crystal, system, method, ⟨d⟩ of the stretching bonds [Å], "k_∥ (Cartesian, interatomic, along the bond) [eV/Å²]"
(101)-oriented alpha-cristobalite SiO₂ with 4.9 Q3 Si-OH surface sites per nm², "band of the O-H stretch of OH bonded to Hf (the highest in wavenumber of 3 such; one mode per cell) at the reacting site before the step Hf-O-H* + SiMe3(NMe2) → Hf-O-SiMe3* + HNMe2 (earlier: HfCl4 binds at O-H and loses Cl as HCl, then H2O replaces the grafted group's Cl with OH, releasing HCl (three times)), cell area 1.6 nm²", r²SCAN+rVV10, 0.954, 53.3